HSE06 on r2SCAN geometries predicts that an O atom (bonded to 1 In, 1 Ga and 2 Zn; 2.92 Å from the defect) at an O vacancy (charge 0; the missing O was bonded to 3 In and 1 Zn; nearest metals In at 1.8 Å, Zn at 2.1 Å, In at 2.3 Å, In at 2.3 Å and Ga at 3.3 Å) in amorphous multicomponent oxide with In, Ga and Zn cations in a mole ratio of 2:1:1 (remark: such values missed their lab check; a learned potential made the glass; the sign means little, as η is near 1) has a NQCC C_Q for ¹⁷O of 2.72 MHz.
r²SCAN gives an O atom (bonded to 3 Ga at 1.86 to 1.91 Å) in a-Ga-Zn-O (cation ratio Ga:Zn = 2:1) (melt-quench model no. 7, without defects) (remark: such values missed their lab check; a learned potential made the glass) a NQCC C_Q for ¹⁷O of 5.04 MHz and a quadrupolar asymmetry of 0.20.